[r²SCAN] sodium thallium niobium oxide (Na2TlNbO4) (No. 121): median optical transition energy E_med = 7.436 eV
[HISS] rock-salt neptunium nitride(001) slab, 9.6 Å thick film (remark: doubtful: the cells may be in different spin or electronic states, so their differences needn't come from the stated change): magnetic moment per atom = 1.79 μB/atom
[GGA-PBEsol] USbTe (P4/nmm), Se substituting for Te, 1 in 8: ΔE_sub = -0.60 eV
[WC] SrInAlTe4 (P4/nbm) (remark: doubtful: it includes the strain energy of another functional's geometry): formation energy from the elements = -0.76 eV/atom
[MS-PBEl] intermetallic Hf2FeIr (No. 123): DOS near E_F (about ±0.4 eV) = 0.558 states/eV per atom, spin polarization P close to the Fermi level = 33.37 %, largest local spin magnetic moment μ_spin = 1.352 μ_B
[DFT-LDA] GeMn2SiY (No. 107) (remark: doubtful: it includes the strain energy of another functional's geometry): formation energy from the elements = -0.55 eV/atom
[v2-sregTM] intermetallic Cr2Rh3Zn(101) slab (No. 123), 11.3 Å thick film (remark: doubtful): DOS near E_F (about ±0.2 eV) = 0.939 states/eV per atom, spin polarization P close to the Fermi level = 43.41 %, largest local spin magnetic moment μ_spin = 2.569 μ_B
[MS2] BeCd4Te5 (I-4), Se substituting for Te (next to 4 Cd), 1 in 20 (remark: doubtful: it includes the strain energy of another functional's geometry): ΔE_sub = -0.36 eV
[PBE0] cubic perovskite O3RbU: computed energy band gap = 4.24 eV
[SevenNet-0 (machine-learned potential)] intermetallic HfZr2Ag(110) slab (No. 123), 4.4 Å thick film: γ_surf = 1.34 J/m^2
[MACE-MPA-0 (machine-learned potential)] intermetallic Mg2Y2Cu (No. 15), neutral Y monovacancy, 30-atom supercell, referenced to the pure elements: ΔE_f = 1.68 eV
[r²SCAN] Cd2Zn4STe2Se3 (Cm): m_e* = 0.12 m₀